Computed values

La4FeSb2Se10 (Pbcm) was studied in r²SCAN+rVV10, where its Fe-site V_zz equals 13.8 ×10²¹ V/m² and its asymmetry parameter of the electric field gradient at Fe equals 0.75.
CaPd4CuGa2 (R-3m) was studied in DFT (r2SCAN), where its Ca-site V_zz equals -2.22 ×10²¹ V/m², its asymmetry parameter of the electric field gradient at Ca equals 0.00, its Ca quadrupolar coupling constant C_Q (absolute value) equals 2.19 MHz, its highest NQR transition frequency for Ca equals 0.469 MHz, its Cu-site V_zz equals -1.23 ×10²¹ V/m² and its asymmetry parameter of the electric field gradient at Cu equals 0.00.
langasite-type Zn3La3Ge2SbO14 was studied in DFT (r2SCAN), where its Sb-site V_zz equals -1.53 ×10²¹ V/m², its asymmetry parameter of the electric field gradient at Sb equals 0.00, its Sb quadrupolar coupling constant C_Q (absolute value) equals 20.1 MHz and its highest NQR transition frequency for Sb equals 6.03 MHz.
Cu3Li2KAs2 (R-3m) was studied in DFT (r2SCAN), where its As-site V_zz equals 1.53 ×10²¹ V/m², its asymmetry parameter of the electric field gradient at As equals 0.00, its As quadrupolar coupling constant C_Q (absolute value) equals 11.5 MHz and its highest NQR transition frequency for As equals 5.74 MHz.
K2LiLuCl6 (Fm-3m) was studied in r²SCAN+rVV10, where its K-site V_zz equals 0.00 ×10²¹ V/m², its Li-site V_zz equals 0.00 ×10²¹ V/m², its Lu-site V_zz equals 0.00 ×10²¹ V/m², its Cl-site V_zz equals 3.96 ×10²¹ V/m², its asymmetry parameter of the electric field gradient at Cl equals 0.00 and its Cl quadrupolar coupling constant C_Q (absolute value) equals 7.83 MHz.
Within r²SCAN+rVV10, HfBiTe (R-3m) is found to have a Bi-site V_zz of -62.6 ×10²¹ V/m², an asymmetry parameter of the electric field gradient at Bi of 0.00, a Bi quadrupolar coupling constant C_Q (absolute value) of 639 MHz, a highest NQR transition frequency for Bi of 106 MHz, a Hf-site V_zz of -12.0 ×10²¹ V/m² and an asymmetry parameter of the electric field gradient at Hf of 0.00.
Ga3NiCa3Ge2 (P-62m) was studied in DFT (r2SCAN), where its Ge-site V_zz equals -17.4 ×10²¹ V/m², its asymmetry parameter of the electric field gradient at Ge equals 0.00, its Ge quadrupolar coupling constant C_Q (absolute value) equals 82.4 MHz and its highest NQR transition frequency for Ge equals 13.7 MHz.
In2TlNaBr8 (R32) was studied in r²SCAN+rVV10, where its In-site V_zz equals -0.41 ×10²¹ V/m², its asymmetry parameter of the electric field gradient at In equals 0.00, its In quadrupolar coupling constant C_Q (absolute value) equals 7.64 MHz and its highest NQR transition frequency for In equals 1.27 MHz.